We ran r2SCAN, with faces that a learned potential relaxed and DFT didn't on Heusler Cu2ZrAl in Fm-3m (face: (1 0 0)) and found that its 5 nm particle formation energy from slabs optimized with a machine learning potential rather than DFT is -0.153 eV atom⁻¹.